Q: What does r2SCAN give for ordered Sc0.125Al0.875N (space group Cm)?
A: The bulk modulus B_0 is 199 GPa.

Task: estimate the r2SCAN+rVV10 result for NbPTe (space group Immm).
Answer: bulk modulus B_0 92 GPa